With r2SCAN+rVV10, we obtain for LiPbNpBr6 (P-31c) a site moments (Np) of 3.76 μB. Calculations on BaSrCoWO6 (R3m, no. 160) with DFT-HSE06 yield a theoretical least direct gap of 3.46 eV and a theoretical band gap with spin-orbit coupling of 3.17 eV. With DFT-r2SCAN, we obtain for Ti5In3 (Cmmm, no. 65) a log moment slope with log volume of 0.75 and a hydrostatic bulk modulus of 101 GPa. Calculations on SrCrAmO4 (I4mm) with DFT-HSE06 yield a sizes of the largest moments within atomic spheres (Am) of 5.38 μB and a sizes of the largest moments within atomic spheres (Cr) of 2.34 μB. Calculations on Ba2AgO2Br (R-3m, no. 166) with r2SCAN+rVV10 shifted to the HSE06 gap yield an onset of direct absorption at 1 per μm of 4.10 eV, a theoretical onset above band gap of 0.13 eV, an onset of direct absorption at 10 per μm of 4.23 eV, a direct absorption at 589 nm of 0.00 per μm and an efficiency of an ideal solar cell 0.5 μm thick by direct absorption of 0.0 %. With r2SCAN shifted to the HSE06 gap, we obtain for Rb3Y3PtO8 (R-3m) a refractive index at 589 nm (across c) of 1.97 and a refractive index at 589 nm (along c) of 1.83. Calculations on Hf2ZrCu4Si4 (Immm, no. 71) with DFT-r2SCAN yield a mean interband ε2 from 800 to 2500 nm of 22. With DFT-r2SCAN, we obtain for AgPdO3 (Cmmm) a wavelength (dip in reflectance) of 630 nm and a reflectance (dip in reflectance) of 37 %. Calculations on Y3Pt4Zn2 (C2/m, no. 12) with DFT-r2SCAN yield a shear modulus of 26.6 GPa, a Young's modulus of 74.0 GPa, a Poisson ratio of 0.39, a density of 10.9 g/cm³, a hydrostatic bulk modulus of 107 GPa and a universal anisotropy index of 1.6. Calculations on Rb2ZrI4Br2 (I4/mmm, no. 139) with r2SCAN + SOC yield a valence spin splitting of 0.00 meV, a valence spin splitting coefficient α of 0.00 eV Å, a conduction spin splitting of 0.00 meV and a conduction spin splitting coefficient α of 0.00 eV Å. Calculations on CsHg2InI4 (P1) with r2SCAN+rVV10 yield a nearest neighbours (In–I) of 2.72 Å, a nearest neighbours (Hg–Hg) of 3.32 Å and a nearest neighbours (Cs–I) of 3.87 Å. Calculations on Mg3In (P6_3/mmc, no. 194) with DFT-r2SCAN yield an absorption of a small sphere in water (400 to 700 nm) of 6.0 μm²/μm³ and an absorption of a small sphere in water (700 to 1350 nm) of 1.8 μm²/μm³. Calculations on Rh5Zn2Sn (I4/mmm, no. 139) with DFT-r2SCAN yield a colour CIELAB (L*) of 84, a colour CIELAB (a*) of 0.00, a colour CIELAB (b*) of 1 and a colour CIELAB (C*) of 1. Calculations on RbNa3Tl2I6 (C2/m, no. 12) with r2SCAN+rVV10 yield a nearest neighbours (Na–I) of 3.19 Å, a nearest neighbours (Tl–I) of 3.46 Å and a nearest neighbours (Rb–I) of 3.55 Å. Calculations on AgNbMoO6 (P-31c) with DFT-r2SCAN yield a nearest neighbours (Mo–O) of 1.92 Å, a nearest neighbours (Nb–O) of 1.99 Å and a nearest neighbours (Ag–O) of 2.42 Å. With r2SCAN+U shifted to the HSE06 gap, we obtain for K4U3O10 (Cmmm, no. 65) a refractive index at long wavelengths of 1.94, an electronic permittivity of 3.77, a refractive index at 589 nm of 1.99, a birefringence at long wavelengths of 0.022, a birefringence at 589 nm of 0.018 and a Abbe number of 26.